1. SiH3OC(CH3)(CHC(CH3)(O)) adsorbed on Ru(10-11): detailed balance with unit sticking on optB88-vdW//rev-vdW-DF2 (remark: the same calculation in rev-vdW-DF2 missed its lab check on binding energies; a lower, chelated state may have been missed; some starts fell apart, so it may be short-lived) log10 of the desorption rate constant in s⁻¹ (200 °C) 5.1, log10 of the desorption rate constant in s⁻¹ (300 °C) 7.3, log10 of the desorption rate constant in s⁻¹ (400 °C) 8.7
2. orthorhombic titanium disilicide [Cmcm], freestanding 0.46-nm-thick (110)-oriented thin film, 8-atomic-layer slab with two Si-terminated surfaces, each cleaved 0.40 Å above the underlying Si layer: RPBE on rescaled r2SCAN geometries (remark: not checked against measurements) excess energy over the bulk crystal (0 K, surplus atoms referred to diamond Si) 0.605 eV/atom, excess energy per nominal surface area (0 K, surplus atoms referred to diamond Si) 1.53 J/m²
3. am-InGaZnO4, O atom (bonded to 1 In and 2 Zn; to 1 In and 3 Zn without the defect; 3.69 Å from the defect) at an O vacancy (charge +2; the missing O was bonded to 1 In, 1 Ga and 1 Zn; nearest metals In at 1.7 Å, Zn at 2.1 Å, Zn at 3.0 Å, Ga at 3.1 Å and Ga at 3.4 Å): LAK on r2SCAN geometries (remark: such values missed their lab check; a learned potential made the glass; includes a lasting rearrangement of the glass) quadrupole coupling C_Q of ¹⁷O 2.90 MHz
4. a-In-Zn-O (cation ratio In:Zn = 2:1), O atom (neighbours Zn at 1.99 Å (which has 4 O), Zn at 2.00 Å (4 O), In at 2.06 Å (5 O), In at 2.12 Å (5 O); 2.47 Å from the defect) at an O vacancy holding two H (charge +1; as two H on metals; the missing O was bonded to 3 In and 1 Zn; nearest metals In at 2.2 Å, In at 2.2 Å, In at 2.5 Å, Zn at 2.6 Å and In at 3.3 Å): LAK on r2SCAN geometries (remark: a learned potential made the glass; the structure isn't a minimum in HSE06; this form is never the stable one in HSE06) net s spin on the atom (in its PAW sphere) 0.004 electrons, net p spin on the atom (in its PAW sphere) 0.102 electrons
5. CH3CCH* → CH2CCH* + H* on Rh(211): RPBE//rev-vdW-DF2 activation barrier from the adsorbed reactant 0.67 eV, energy of the transition state relative to the gas-phase reactant -1.26 eV
6. the reaction (EtCp)* → cyclo[C(CH2CH2)CHCHCHCH]* + H* on Mo(110): RPBE//rev-vdW-DF2 activation barrier from the adsorbed reactant 0.99 eV
7. gas-phase dissociative ionization e⁻ + TiCl3(NEtMe) → TiCl3 + NEtMe⁺ (rearranged) + 2 e⁻: B2GP-PLYP-D3(BJ)//ωB97X-D3(BJ) (remark: not checked against measurements) thermochemical threshold energy at 0 K 8.58 eV
8. oxygen-deficient La-doped rutile TiO2 (2 Ti-site La and 1 O vacancy in 8 f.u.), most stable configuration found, (101)-oriented film coherently strained on SnO2, P1 symmetry, axes of the ideal rutile cell, monodomain, 0 K, fixed strain: r2SCAN+rVV10 with PBEsol's Born charges and ε∞ (remark: this method missed its lab check; the rutile cell is probably only metastable; the rutile cell is partly reconstructed; for one orientation of the dopants; r2SCAN+rVV10 missed a lab check of how strain shifts anatase's soft mode; undoped rutile TiO2 comes out much too soft) polarization induced by 1 MV/cm (normal to the film, in the softer sense) 2.56 μC/cm², energy density stored at 1 MV/cm (normal to the film, in the softer sense) 1.27 J/cm³
9. isolated neutral Cd–Te atom pair, b = 0 trajectory on the lowest electronic state found, as a function of relative translational energy: scalar-relativistic ωB97M-V (remark: not checked against measurements) distance of closest approach (at 1 eV) 2.121 Å, distance of closest approach (at 3 eV) 1.984 Å, distance of closest approach (at 10 eV) 1.760 Å, distance of closest approach (at 30 eV) 1.513 Å, distance of closest approach (at 100 eV) 1.235 Å, distance of closest approach (at 300 eV) 0.991 Å
10. pseudomorphic Nb film on Mg(0001): PBEsol (remark: the same calculation in r2SCAN+rVV10 missed its lab check on wetting) energy per atom to add monolayer 1 from the unstrained bulk metal (negative if it wets) 1.90 eV, energy per atom to add monolayer 2 from the unstrained bulk metal -0.31 eV, energy per atom to add monolayer 3 from the unstrained bulk metal 0.23 eV, change in surface energy from the first monolayer, against the bulk metal 3.48 J/m², energy per atom to bury the first monolayer under the substrate's top layer -0.76 eV
11. monoclinic hafnium oxide [P2_1/c], Al substituting for Hf (Al_Hf), charge +1, spin 1, about C1 symmetry, nucleus: Al with 6 O at 1.84 to 2.10 Å, part of the defect, 2.1 Å from the atom with the most spin: HSE06 (remark: a lower, rearranged state exists; the isotropic part lacks core polarization) principal ²⁷Al hyperfine value (smallest in size) -6.91 MHz, principal ²⁷Al hyperfine value (middle in size) -7.87 MHz, principal ²⁷Al hyperfine value (largest in size) -8.43 MHz
12. CH2C(ads) on TiSi(210) (Si-term., b < c < a): optB88-vdW//rev-vdW-DF2 (remark: the same calculation in rev-vdW-DF2 missed its lab check) formation energy (against CH4(g) and H2(g)) 2.19 eV
13. dimerized Si(100)-(2×1) slab with one Si–OH and one Si–H bond per dimer (all Si–OH on the same side of the row), band of the bend of OH bonded to Si (mixed with the motion of the slab's own bonds; 2 modes per cell) at the reacting site before the step O-H* + Hf(NEtMe)4 → O-Hf(NEtMe)3* + HNEtMe, cell covering 1.2 square nanometres: PBEsol (remark: not checked against measurements; rough, from few k-points) infrared intensity (per cell, summed over both in-plane directions) 220 km/mol
14. post-reactive complex for MoOCl4 + AlI3 → MoOCl3I + AlClI2 (ligand exchange, gas phase), singlet spin state: ωB97X-D3(BJ) Mo-Cl distance (bond that the reaction breaks) 2.74 Å, Mo-Cl Mayer bond order (bond that the reaction breaks) 0.45, Al-I distance (bond that the reaction breaks) 3.94 Å, Al-I Mayer bond order (bond that the reaction breaks) 0.00, Mo-I distance (bond that the reaction forms) 2.59 Å, Mo-I Mayer bond order (bond that the reaction forms) 1.36
15. single Mo adatom on the Zr(0001) surface: RPBE (remark: the same calculation in r2SCAN+rVV10 missed its lab check on barriers; the program warned about an electronic state; functionals disagree on its spin; the slab's magnetism may be an artefact) hopping diffusion barrier in the easiest direction 0.340 eV, barrier for exchange with a surface atom 0.502 eV
16. cubic copper [Fm-3m], pair of substitutional rhodium (replacing copper) and interstitial carbon atoms, 108-site supercell, pair separation 3.09 Å, 3 common host neighbors, C coordinated by 6 Cu: PBEsol on rescaled r2SCAN geometries (remark: not checked against measurements; may not be converged with the k-mesh) binding energy (positive if they attract) -0.024 eV
17. the reaction Al(C2H5)F* → Al(C2H5)* + F* on Al/Ni-terminated NiAl(110): optB88-vdW//rev-vdW-DF2 (remark: this method puts whole depositions too far uphill) reaction energy (each species adsorbed separately) 0.80 eV
18. amorphous InGaZnO_x (In/Ga/Zn molar ratio 3/1/1), In atom (bonded to 5 O at 2.07 to 2.26 Å), pristine, quenched model 2: r2SCAN with semicore states (remark: such values missed their lab check, which had only other elements; a learned potential made the glass) quadrupole coupling C_Q of ¹¹⁵In -154 MHz
19. polar orthorhombic HfO2 (space group Pca2_1) with 12.5% of the cations replaced by Sc and 6.25% of the anions replaced by F, zero external stress, random alloy modelled by one Hf28Sc4O60F4 SQS: LDA (remark: not checked against measurements) Hill bulk modulus 228 GPa, Hill shear modulus 113 GPa
20. heavily doped InAs (F-43m) with 3.12% substitution of As by Ge ([Ge] = 5.6×10²⁰ cm⁻³), without spin-orbit coupling, r2SCAN+rVV10 cell size and shape kept as before doping, periodically spaced neutral dopants: TASK on r2SCAN geometries (remark: not checked against measurements) band velocity relative to the undoped band's (corrected for the array's band folding, at the Fermi surface) 1.01, spectral weight kept by the unfolded band (at the Fermi surface) 84 %, share of the band on Ge (at the Fermi surface) 8.7 %, share of the band on the replaced atom before doping (at the Fermi surface) 2.3 %
21. alpha-quartz silica, Cr substituting for Si (Cr_Si), charge -2, spin 2, about C2 symmetry, nucleus: O with 2 Si at 1.60 to 1.61 Å, 3.57 Å from the atom with the most spin, mean of 4 alike: DD-PBE0 on HSE06 geometries isotropic ¹⁷O hyperfine coupling a -0.32 MHz, axial ¹⁷O hyperfine coupling b (A∥ = a + 2b) -0.27 MHz, quadrupole coupling eQVzz/h of ¹⁷O -5.71 MHz, net spin on the atom (in its Voronoi cell) 0.004 electrons
22. wurtzite cadmium sulfide, P substituting for S (P_S): DD-RSH-CAM (remark: a charge may not be stable; this method missed its lab check) highest stable charge 4 e
23. orthorhombic hafnium monosilicide (111) surface [Pnma], outer planes as cut: Si/Hf/Si/Hf at depths of 0.0/0.7/0.8/1.1 Å, axes: 6.9 × 3.8 × 5.2 Å: r2SCAN+rVV10//rev-vdW-DF2 (remark: not checked against measurements) work function 4.3 eV
24. gas-phase reaction SiH2(CH3)2 → Si(CH3)2 + H2: ωB97M-V//PBE0-D3(BJ) (remark: not checked against measurements) reaction enthalpy at 298 K 229.7 kJ/mol
25. HF adsorbate on a clean TiN(100) substrate, coverage 0.86 per nm², reacted: split into F (on Ti) and H (on Ti), 1 F-H bond opened: r2SCAN+rVV10 (remark: this method missed its lab check) reactive adsorption energy from the gas (negative if exothermic) -1.73 eV
26. the bcc Mo(110) / Mo-terminated A15 Mo3Al(001) junction, listed from the bottom up, matched at 14:4 surface cells, strained by up to 2.3%, close-packed rows parallel: RPBE (remark: the same calculation in r2SCAN missed its lab check; an idealized interface; a lower structure may exist) work of adhesion (between the lower Mo and the upper Mo3Al) 3.98 J/m²
27. freestanding (001)-oriented Hf0.5Zr0.5O2 thin film 6 cation layers thick, cut from the ferroelectric orthorhombic Pca2_1 phase, polar axis c, Hf and Zr in alternate planes, at +1.5% biaxial strain, with 1 × (OH⁻ added on the positive face and H⁺ added on the negative face) per 27 Å² cell: r2SCAN+rVV10 (remark: the same calculation in HSE06 missed its lab check; sensitive to the arrangement of H; the k-mesh can miss a band edge) ionisation energy (from the bulk band edge, polarization's positive face) 6.89 eV, ionisation energy (from the bulk band edge, polarization's negative face) 6.54 eV
28. h-boron nitride, Sc substituting for B (Sc_B): DD-RSH-CAM highest stable charge 1 e, lowest stable charge -1 e
29. amorphous InGaZnO_x (In/Ga/Zn molar ratio 4/1/1), Zn atom (bonded to 4 O; 3.74 Å from the defect) at an O vacancy (charge +2; the missing O was bonded to 1 In, 1 Ga and 2 Zn; nearest metals In at 2.3 Å, Zn at 2.4 Å, Zn at 2.5 Å, Ga at 3.1 Å and Zn at 3.2 Å): r2SCAN (remark: not checked against measurements; a learned potential made the glass; includes a lasting rearrangement of the glass; without the cell's charged background, about 0.2 eV higher per unit of positive charge; with the core hole its sign may differ) initial-state Zn 1s binding-energy shift (relative to its element's mean in the defect-free film) 0.32 eV, initial-state Zn 1s binding-energy shift (relative to the same atom without the defect) 0.49 eV
30. gas-phase abstraction Ru(EtCp)2 + CH3 → Ru(cyclo[C(CH2CH2)CHCHCHCH])(EtCp) + CH4: ωB97M-V//ωB97X-D3(BJ) (remark: this method missed its lab check on activation energies) activation enthalpy at 298 K (from separated reactants, doublet path) 53.8 kJ/mol
31. gaseous SnH(NMe2)3: PBE0-D3(BJ) Sn-H distance (centre to ligand) 1.714 Å, shortest Sn-N distance (centre to ligand) 2.014 Å, longest Sn-N distance (centre to ligand) 2.024 Å, intrinsic atomic orbital charge on the central Sn 1.28 e, Bader charge on the central Sn 1.99 e
32. the reaction SiH3SiH2SiH2* → SiH3SiH2* + SiH2* on Si-terminated tetragonal WSi2(112): harmonic transition-state theory on rev-vdW-DF2 (remark: this method missed its lab check on barriers) log10 of the forward rate constant in s⁻¹ (200 °C) 5.7, log10 of the forward rate constant in s⁻¹ (300 °C) 6.9, log10 of the forward rate constant in s⁻¹ (400 °C) 7.8, log10 of the backward rate constant in s⁻¹ (300 °C, per site at unit coverages) 2.0